First-principles data

optB86b-vdW on r²SCAN geometries predicts that dissolved Ir in RuSi [Pm-3m] (rich limits set by the pure elements or spontaneous vacancies, ignoring other compounds) (remark: the same calculation in r2SCAN missed its lab check; this route is in doubt) has an activation energy for Ru-vacancy-mediated diffusion at equilibrium under Ru-rich conditions, referenced to the most stable site of 4.96 eV, a Ru-rich equilibrium activation enthalpy of diffusion via V_Si, with its most stable site as the zero of energy of 3.86 eV, a Si-rich equilibrium activation enthalpy of diffusion via V_Ru, with its most stable site as the zero of energy of 4.36 eV and an activation energy for Si-vacancy-mediated diffusion at equilibrium under Si-rich conditions, referenced to the most stable site of 5.66 eV.